crystal  system  theory  remark  result
Cu2O(100) with a bridging-OH density of 5.6 nm⁻² (copper native-oxide model), holding the O-MoF5* left when MoF6 reacts with O-H* and releases HF  reaction MoF5* + H2 → MoHF4* + HF, 1.43 nm² cell  rev-vdW-DF2//r²SCAN+rVV10  not checked against measurements; the precursor's own reaction is doubtful  adsorbed-product state energy with respect to the isolated reactants 1.06 eV
amorphous SiO2 with 4.1 OH per 100 Å² of surface  reaction [C2H3O2]* + CoCp(CO)2 → [C2H3O2]Co(C5H5)(CO)* + CO (CoCp(CO)2 = dicarbonyl(cyclopentadienyl)cobalt) at a full inhibitor layer of acetic acid (bound by AcOH + OH* → C2H3O2* + H2O; 3.4 per nm²), less one molecule per cell,, 1.45 nm² cell, gas at 10 Pa  transition-state theory on optB88-vdW//r²SCAN+rVV10  not checked against measurements; a structure isn't fully relaxed; one patch of a glass that a learned potential made; the slab has a lower form; with estimated vibrations  Arrhenius-form activation energy for release of the gaseous product from the surface at 250 °C 0.30 eV; common logarithm of k_des in s⁻¹ for the volatile product at 250 °C 11.9
bare TiN(100)  reaction Ru(cymene)(chd) → Ru(cymene)* + chd* (Ru(cymene)(chd) = (1,3-cyclohexadiene)(p-cymene)ruthenium) at a full inhibitor layer of aniline (bound by aniline → C6H6N* + ½ H2; 4.5 per nm²), 1.78 nm² cell  rev-vdW-DF2//r²SCAN+rVV10  not checked against measurements; a surface atom is drawn up, over an unknown barrier; from a constrained structure, not a true saddle  ETS − E(separated reactants) 5.68 eV; activation barrier relative to the adsorbed state 6.23 eV
amorphous Si3N4 with 4.3 NH2 and 4.3 NH per nm²  reaction Si(NCO)4 → SiC4N4O4* (in which the surface's Si-N bond parts), 1.16 nm² cell  r²SCAN+rVV10  its edge-sharing tetrahedra may be unusually reactive; one patch of a glass that a learned potential made; the reference surface relaxed to a lower form; the slab has a lower form; the surface rearranged as it relaxed  N-Si distance of the bond formed in the reaction, in the product geometry 1.76 Å; C-N distance of the bond formed in the reaction, in the product geometry 1.33 Å; Si-O distance of the bond formed in the reaction, in the product geometry 2.02 Å
clean Ru(0001) surface  tetrakis(dimethylamido)hafnium adsorbed on a full inhibitor layer of p-toluidine (bound by toluidine → C7H8N* + ½ H2; 1.9 per nm²), 1.57 nm² cell  r²SCAN+rVV10  not checked against measurements  ΔE_ads for the molecularly adsorbed state (negative = stable) -0.88 eV
clean NiSi(010) (Pnma setting, b the shortest axis)  reaction RuCp2 → C10H9Ru* + H* (by C-H scission; RuCp2 = bis(cyclopentadienyl)ruthenium), 1.13 nm² cell  optB88-vdW//r²SCAN+rVV10  r2SCAN+rVV10 missed its lab check on barriers; a higher saddle may lie on the way; crowded by its periodic images; the adsorbed molecule has a nearly broken bond; the slab has a lower form  activation barrier relative to the adsorbed state 1.47 eV
amorphous MoO3 with 4.1 OH per nm² (a model of molybdenum's native oxide), carrying the product of O-H* + MoO2(acac)2 → O-MoO2(acac)* + Hacac  reaction MoO2(acac)* + H2 → MoHO(OH)(acac)*, 1.46 nm² cell  rev-vdW-DF2//r²SCAN+rVV10  not checked against measurements; one patch of a glass that a learned potential made; the precursor's own reaction is doubtful  ETS − E(separated reactants) 1.65 eV; adsorbed-product state energy with respect to the isolated reactants 0.64 eV
clean W(110) surface  reaction [C4H11O3Si]H* + HfCp(NMe2)3 → [C4H11O3Si]Hf(C5H5)(NMe2)2* + HNMe2 (HfCp(NMe2)3 = (cyclopentadienyl)tris(dimethylamido)hafnium) at a full inhibitor layer of butyltrihydroxysilane (bound by Si(nBu)(OH)3 → SiC4H11O3* + ½ H2; 5.4 per nm²), 1.48 nm² cell, gas at 10 Pa  transition-state theory on rev-vdW-DF2//r²SCAN+rVV10  not checked against measurements; from a constrained structure, not a true saddle; with estimated vibrations  Arrhenius activation energy for reaction from the adsorbed state (250 °C) 5.30 eV; log10 of the surface reaction rate constant relative to the adsorbed state, k in s⁻¹, T = 250 °C -42.9; base-10 logarithm of the reactive sticking coefficient, 250 °C -58.5
amorphous Al2O3 with 7.2 OH per 100 Å² of surface  reaction O-[C8H11O2Si]* + MoCl5 → O-MoCl4* + [C8H11O2Si]Cl at a full inhibitor layer of trimethoxy(phenyl)silane (bound by SiPh(OMe)3 + H* → SiC8H11O2* + CH4O; 1.8 per nm²), less one molecule per cell,, 1.11 nm² cell  r²SCAN+rVV10  not checked against measurements; one patch of a glass that a learned potential made; the slab has a lower form  adsorbed-product state energy with respect to the isolated reactants -2.17 eV; reaction energy from the separated reactants to the separated products -0.34 eV
CoSi2(111) (bare, Si-Co-Si termination)  reaction Hf(NMe2)4 → Hf(NMe2)3* + NMe2* (Hf(NMe2)4 = tetrakis(dimethylamido)hafnium) at a full inhibitor layer of aniline (bound by aniline → C6H6N* + H*; 3.6 per nm²), less one molecule per cell,, 1.10 nm² cell, gas at 10 Pa  transition-state theory on rev-vdW-DF2//r²SCAN+rVV10  not checked against measurements; from a constrained structure, not a true saddle; with estimated vibrations  log10 of the surface reaction rate constant relative to the adsorbed state, k in s⁻¹, T = 250 °C -20.0
bare Mo(110)  Mo(CO)6 adsorbed on a full inhibitor layer of butyltrihydroxysilane (bound by Si(nBu)(OH)3 → SiC4H11O3* + ½ H2; 5.2 per nm²), less one molecule per cell,, 1.54 nm² cell, gas at 10 Pa  transition-state theory on r²SCAN+rVV10  not checked against measurements; the reference layer relaxed to a lower form; with estimated vibrations  log10 of the equilibrium fractional coverage by the intact molecule at 250 °C, ignoring reactions -8.9
(-111) facet of monoclinic HfO2 bearing 2.3 terminal and 2.3 bridging hydroxyl (OH) groups per square nanometer  reaction RuCp2 → Ru(C5H5)* + C5H5* (RuCp2 = bis(cyclopentadienyl)ruthenium), 1.31 nm² cell, gas at 10 Pa  transition-state theory on rev-vdW-DF2//r²SCAN+rVV10  this method missed its lab check on sticking probabilities; the adsorbed and transition states count from slightly different forms of the surface; with estimated vibrations  log10 of the surface reaction rate constant relative to the adsorbed state, k in s⁻¹, T = 250 °C -6.9